Calculated properties

Task: estimate the GGA-PBEsol result for AgBiCu in P6_3mc, hexagonal.
Answer: DOS near EF (about ±0.2 eV) 0.415 states/eV per atom

Q: What does LDA (VWN) give for PtTe5 in Cmmm, orthorhombic (under an applied pressure of 3 GPa)?
A: The DOS near EF (about ±0.2 eV) is 0.351 states/eV per atom.

Q: What does SCAN+rVV10 give for Mg2NSb in R-3m, rhombohedral (cell parameters taken from Mg2BiN)?
A: The DOS near EF (about ±0.2 eV) is 0.127 states/eV per atom.

Task: estimate the DFT-LDA result for Ir2NiSi6 in P-3m1, trigonal.
Answer: DOS near EF (about ±0.2 eV) 0.240 states/eV per atom

Task: estimate the HSE result for ordered SnSi1.5Ge0.5C2 in R3m, rhombohedral.
Answer: DOS near EF (about ±0.2 eV) 0.082 states/eV per atom

Task: estimate the HSE result for rutile-type tungsten(IV) oxide (+1% biaxial strain parallel to (100)).
Answer: DOS near EF (about ±0.2 eV) 0.230 states/eV per atom

Q: What does AM05 give for trinickel aluminide in I4/mmm, tetragonal?
A: The DOS near EF (about ±0.2 eV) is 1.242 states/eV per atom and the avg. Fermi velocity vF is 1.851 10⁵ m/s.

Q: What does r2SCAN+rVV10 give for TeTi3 in P6_3/mmc, hexagonal?
A: The DOS near EF (about ±0.2 eV) is 1.203 states/eV per atom.

Q: What does PBEsol+SOC give for CaCoP2Rh in I-4m2, tetragonal?
A: The DOS near EF (about ±0.2 eV) is 0.606 states/eV per atom, the largest on-site spin moment is 0.676 μ_B and the largest magnitude of the atomic orbital moment μL is 0.045 μ_B.

Q: What does MS2 give for δ-AuSn in P6_3/mmc, hexagonal?
A: The DOS near EF (about ±0.2 eV) is 0.325 states/eV per atom and the avg. Fermi velocity vF is 11.62 10⁵ m/s.

Q: What does r²SCAN give for Ta6Te3S in Amm2 (remark: doubtful)?
A: The DOS near EF (about ±0.2 eV) is 0.578 states/eV per atom.

Q: What does r²SCAN give for Al3CuTi2 in Cmmm, orthorhombic?
A: The DOS near EF (about ±0.2 eV) is 0.493 states/eV per atom, the Drude ħω_p (rms average over x, y and z) is 3.588 eV and the mean ρ0 × λ over crystal directions is 17.05 10⁻¹⁶ Ω m².